Computed values

Crystal & Space group & Case & Theory & Remark & Result & observed \\
\hline
MoVSSe₃ & P3m1, #156 & - & r2SCAN-L & doubtful: it includes the strain energy of another functional's geometry & formation energy from the elements -0.81 eV/atom & - \\
LaCdZnAl$_{2}$ & I$\bar{4}$m2 & - & r2SCAN+D4 & - & electronic DOS in a window of about ±0.2 eV centered on the Fermi energy 0.282 states/eV per atom & - \\
Pd$_{3}$PtS$_{8}$ & P$\bar{3}$m1 & - & HSE06+D3(BJ) & doubtful: it includes the strain energy of another functional's geometry & formation energy from the elements -0.34 eV/atom & - \\
H$_{2}$HgNCl & Pmma & +0.5% [010] uniaxial strain & rVV10 & - & theoretical minimum direct band gap 2.384 eV & - \\
Al₃Cu₃NbTa & P4mm & +3% biaxial strain in (001), no Poisson relaxation & HSE & - & lowest optical phonon frequency at Γ (imaginary shown as negative) 102.0 cm⁻¹ & - \\
LiCd$_{2}$GaTe$_{4}$ & I$\bar{4}$2m & - & SCAN+rVV10 & - & theoretical minimum direct band gap 1.567 eV & - \\
NbRh$_{2}$Al$_{3}$ & P4/mmm & - & GGA-PBEsol & - & formation energy from the elements -0.82 eV/atom & - \\
La$_{2}$GaAl$_{2}$Ge & P$\bar{6}$m2 & - & GGA-PBEsol & - & formation energy from the elements -0.67 eV/atom & - \\
Sr$_{2}$CaO$_{3}$ & P$\bar{3}$m1 & - & SOGGA & - & incompressibility 100 GPa & - \\
SnSi$_{4}$Ge$_{2}$C & Cm & - & GFN1-xTB (tight binding) & - & lowest optical phonon frequency at Γ (imaginary shown as negative) -43.79 cm⁻¹ & - \\
CdI2-type SnSe$_{2}$ & - & biaxial ε$_{∥}$ = +3%, (0001) plane & rev-vdW-DF2 & - & lowest optical phonon frequency at Γ (imaginary shown as negative) 125.0 cm⁻¹ & - \\
BaSr4O5 & C2/m & - & rigid-ion Morse (force field) & without LO-TO splitting & ω$_{max}$(Γ) 446 cm⁻¹ & - \\
PtPd2Li & P4/mmm & - & HSE & - & electronic DOS in a window of about ±0.2 eV centered on the Fermi energy 0.602 states/eV per atom; ⟨v$_{F}$⟩ 4.598 10⁵ m/s; G$_{H}$ 48.87 GPa; Hill Young's modulus E$_{H}$ 131.8 GPa; elastic modulus C$_{11}$ 190.2 GPa; elastic modulus C$_{12}$ 93.89 GPa & - \\
Mo$_{2}$Al & I4/mmm & - & r²SCAN & - & ρ$_{ph}$(300 K) in the ab plane 47.61 μΩ-cm; phonon-limited resistivity along the c axis at 300 K 33.75 μΩ-cm; electron-phonon coupling constant λ 1.071; conduction-electron mean free path at 300 K 2.933 nm & - \\
CdZn3SiO6 & R3m & - & r2SCAN+D3(BJ) & - & formation energy from the elements -1.56 eV/atom & - \\
Sc$_{2}$AgGa & P4/mmm & - & r2SCAN+rVV10 & - & electronic DOS in a window of about ±0.2 eV centered on the Fermi energy 0.753 states/eV per atom & - \\
Ca$_{2}$BiSb$_{2}$ & Immm & - & AM05+U & - & theoretical band gap 0.00 eV & - \\
CsKLi$_{2}$ZrTe$_{4}$ & P2 & - & WC & doubtful: it includes the strain energy of another functional's geometry & formation energy from the elements -0.99 eV/atom & - \\
SnHfO3 & R-3c & - & RS-DDH & - & theoretical band gap 2.98 eV & - \\
Ca$_{2}$RuH$_{6}$ & Fm$\bar{3}$m & - & GGA-PBEsol & - & calculated density 3.440 g/cm^3; average nearest-neighbor distance 1.886 Å; a 7.124 Å; average distance from the Ca site to its 12 nearest neighbors 2.520 Å & density 3.32 g/cm³ (fluorite-type metal lattice), a = 7.24 Å (fluorite-type metal lattice, X-ray powder diffraction) \\
Ba2InO3F & P4/nmm & -2% biaxial strain in the (001) plane & GGA-PBEsol & without LO-TO splitting & ω$_{max}$(Γ) 632 cm⁻¹ & - \\
GaB$_{2}$P$_{2}$Sb & P3m1 & - & PET-OMat-S (machine-learned potential) & - & volume per atom 16.9 Å3/atom & - \\
L10 MnPd & P4/mmm & +1% biaxial strain in the (001) plane & SOGGA & - & theoretical band gap 0.00 eV & - \\
2H-WSe2 & P63/mmc & +1.2% shear strain between [11-20] and [1-100] & GFN1-xTB (tight binding) & - & lowest optical phonon frequency at Γ (imaginary shown as negative) 22.82 cm⁻¹ & - \\
CoCrO3 & R-3 & - & revPBE0 & doubtful & theoretical band gap 4.22 eV & - \\
BaCa5Ga2O2 & I4/mmm & - & r²SCAN & - & formation energy from the elements -1.44 eV/atom & - \\
Rh$_{2}$ZnSi & P4/mmm & - & r²SCAN & - & electronic DOS in a window of about ±0.2 eV centered on the Fermi energy 0.340 states/eV per atom; ⟨v$_{F}$⟩ 5.449 10⁵ m/s; free-carrier plasma energy averaged over all directions 5.254 eV; intraband plasma frequency ω$_{p}$ (E ∥ ab) 4.904 eV; ω$_{p}$ ∥ c 5.891 eV; orientation-averaged ρλ product 13.58 10⁻¹⁶ Ω m² & - \\
ordered Mg$_{0.6}$Zn$_{0.4}$O & C2/m & +1.5% (010) biaxial strain, out-of-plane dimension fixed & r2SCAN+D3(BJ) & - & energy difference ΔE with respect to the unstrained lattice 5.622 meV per atom; mean in-plane stress (negative in compression) 6.223 GPa & - \\
SiO$_{2}$ & P2$_{1}$/c & biaxial ε$_{∥}$ = -2.4%, (001) plane & HSE06+BSE & - & binding energy of the lowest zero-momentum exciton 1.233 eV; n$_{BSE}$(589 nm) 1.563 & unstrained SiO2 (quartz, P3121): refractive index 1.553 (at 589.3 nm, 293 K); unstrained SiO2 (α-quartz, P3121): exciton binding energy 0.6 eV (single crystal, approximate, absorption edge minus first exciton peak) \\
ZrIrZnIn & F-43m & -1% uniaxial strain along [110] & WC & - & electronic DOS in a window of about ±0.2 eV centered on the Fermi energy 0.235 states/eV per atom; ⟨v$_{F}$⟩ 2.694 10⁵ m/s & - \\
Y$_{2}$HfNiCu$_{2}$Al$_{3}$ & Amm2 & - & vdW-DF3-opt2 & - & theoretical band gap 0.00 eV & - \\
ZrCu4Al & F-43m & - & GGA-PBEsol & without LO-TO splitting & ω$_{max}$(Γ) 343 cm⁻¹ & - \\